First-principles data

Crystal & Symmetry & Method & Result \\
\hline
tetragonal In3ZnTi4 & P4/mmm & DFT-r2SCAN & minimum titanium–zinc bond distance d_min 2.77 Å; shortest In–In distance 2.95 Å; shortest Ti–Ti distance 2.95 Å \\
orthorhombic ZnAuZrSc & Pmm2 & DFT-r2SCAN & bulk resistivity times mean free path along the axis where the product is largest 41.6 ×10⁻¹⁶ Ω m² \\